Simulation summary

At the AM05 level, NiCuAl(010) surface [Imm2] (5.0 Å film) shows a density of states within about 0.2 eV of the Fermi level of 0.501 states/eV per atom.

According to DFT-PBEsol, a substitutional arsenic impurity at the sulfur site (As_S) in CaS (calcium sulfide) [R3̄m] (under +1.2% of biaxial strain in the (111) plane, 1 in 16) (remark: doubtful: it includes the strain energy of another functional's geometry) has a substitution energy of 3.51 eV.